crystal & symmetry & method & remark & result \\
\hline
Zn6Fe10S21 & P1 & DFT-r2SCAN & - & ρ$_{calc}$ 3.45 g/cm^3; decomposition energy ΔE$_d$ (compound minus competing phases) 58 meV per atom; cohesive energy of the solid 3.80 eV atom⁻¹ \\
Ga2CrO5 & C2/m & r2SCAN+U+rVV10 & the magnetic order is undecided & magnetization M 0.25 μB/atom \\
Mn$_2$CoAl$_3$ & C2/m & DFT-r2SCAN & - & stabilisation energy of spiral magnetic order with respect to the lowest-energy collinear order 0.0 meV per magnetic atom; spin-spiral rotation angle per unit length 0 ° per nm; deviation from collinearity of the nearest mutually rotated spins in the spin spiral 0.00 °; portion of the energy cost of twisting the magnetic order offset by frustrated couplings 10 % \\
Rb$_2$CaSc$_2$Te$_5$ & R3m & DFT-r2SCAN & - & average volume per atom 34.4 A^3/atom \\